Computed values

thermal ALD of Ir on Ir(111) from IrH(PF3)4, then NH3 (doses: 10 Pa for 2 s then 100 Pa for 10 s, with 5 s purges) was studied in a mean-field microkinetic model on optB88-vdW//rev-vdW-DF2 (worse than guessing on published processes) (remark: this model missed its lab check; unlimited, CVD-like growth from an endless supply of gas), where its net per-cycle Ir growth at 200 °C equals 0.81 atoms/nm².